Simulation summary

Calculations on a neutral Cr-on-Sc antisite in Sc2Cr2CSi2 in C2/m (28-atom cell, from the pure elements) with SevenNet-0 (machine-learned potential) yield a defect formation enthalpy ΔHf of 2.31 eV.
With PBEsol, we obtain for the (101) surface of Co5Ga4Al in P4/mmm (5.6 Å film) an average nearest-neighbor distance of 2.389 Å, an extent of the slab's atomic coordinates along the surface normal of 5.083 Å and a closest atom–atom distance of 2.345 Å.